formula & space group & functional & remark & formation energy [eV atom⁻¹] \\
\hline
hafnium zirconium tantalum nitride (HfZr4Ta2N7) & No. 12 & TPSS & doubtful: it includes the strain energy of another functional's geometry & -1.60 \\
C54 TiGe2 & Fddd & GGA-PBE & - & -0.39 \\
ordered Ta3Sn0.25Ge0.25Si0.5 & No. 202 & LAK & doubtful: it includes the strain energy of another functional's geometry & -0.16 \\
PdNiSi2 & Pmc21 & LDA & doubtful: it includes the strain energy of another functional's geometry & -0.58 \\